DFT results

compound; symmetry; method; bulk modulus [GPa]; measured
Zn₃CdSe₃Te; P3m1; Stillinger-Weber (force field); 67; -
Ag₂BeSiS₄; I-42m; MACE-MPA-0 (machine-learned potential); 64; -
Nb₂TaHfC₄; Cmmm; DFT (PBEsol); 309; -
Ba2PdCu; Amm2; DFT (PBEsol); 27; -
pyrite-type MgF₂; -; DFT (PBEsol); 112; bulk modulus 123 GPa (PdF2 type)
Sn₂Ge₄SiC; Fmm2; HSE06 hybrid DFT; 81; -
Pb2GeSn; P-4m2; PET-OMAD-S (machine-learned potential); 38; -
ZrHgAg₂S₂TeSe; P1; MACE-MPA-0 (machine-learned potential); 33; -
Lu2ZrN3; P-3m1; DFT (PBEsol); 215; -
AlGa₅Sb₆; P31m; PET-OMat-S+D3(BJ) (machine-learned potential); 50; -
MnAuCaSi₂; I-4m2; HSE06 hybrid DFT; 86; -
CuBTeSe; Cc; SevenNet-l3i5 (machine-learned potential); 60; -
Sn₂AuNi₂; P3m1; HSE06 hybrid DFT; 132; -
AlNbO4; P2/c; PET-OMAD-S (machine-learned potential); 205; -
Pt₃Ti₂ZrSi₃; P3m1; PET-OMat-S (machine-learned potential); 157; -
La2Pd2GaAs; P-6m2; PET-OMAD-S (machine-learned potential); 81; -